DFT results

formula & space group & functional & powder-averaged static d [pm/V] & largest static d for like polarisations [pm/V] \\
\hline
rhombohedral KBOC & R3m & r²SCAN, static, by perturbation theory & 0.75 & 1.06 \\
cubic thallium tetrathiophosphate & I-43m & r²SCAN, static, by perturbation theory & 15.70 & 21.45 \\